CaAc₄Se₇ (space group Cm, no. 8) / r2SCAN+rVV10 / formation enthalpy -2.32 eV per atom
Cu₄ZrS₄ (space group I-42m, no. 121) / DFT (r2SCAN) / effective mass of electrons 0.77 m0
C10H6Cl4O2P2 (space group P21) / r2SCAN+rVV10 / shear modulus 5.5 GPa / Young's modulus (Y) 14.2 GPa / Poisson coefficient 0.29 / D_calc 1.83 g/cm3 / bulk modulus B 11.3 GPa / universal anisotropic index 0.80
BaNiO₂ (space group Cmcm, no. 63) / r2SCAN+U shifted to the HSE06 gap / refractive index in the long-wavelength limit 2.10 / ε_∞ 4.43 / real refractive index (589 nm) 2.20 / optical anisotropy Δn in the long-wavelength limit 0.184 / birefringence at 589 nm 0.256 / direct absorption onset at α = 1 μm⁻¹ 2.89 eV
Ba₂IrGa₆ (space group P-3m1, no. 164) / DFT (r2SCAN) / electron occupation of the 4p subshell per gallium atom 2.2 / mean energy of the filled gallium 4p states measured from the Fermi level -2.78 eV
TlMnNpSe₃ (space group P2₁/m, no. 11) / r2SCAN+rVV10 / electron occupation of the 5f subshell per neptunium atom 4.2 / occupied Np 5f band center relative to the valence band maximum -0.66 eV / electron occupation of the 4p subshell per selenium atom 4.6 / occupied Se 4p band center relative to the valence band maximum -3.07 eV
Li₆CoBr₆Cl₂ (space group R-3m, no. 166) / r2SCAN+U / E_above_hull 15 meV atom⁻¹ / D_calc 3.48 g/cm3
Ru₂HfSi (space group Cmcm, no. 63) / DFT (r2SCAN) / electric field gradient V_zz at Ru -8.73 ×10²¹ V/m² / η of the EFG at Ru 0.67 / magnitude of the Ru quadrupole coupling constant 97.1 MHz / highest NQR transition frequency for Ru 27.1 MHz / electric field gradient V_zz at Hf 7.87 ×10²¹ V/m² / η of the EFG at Hf 0.68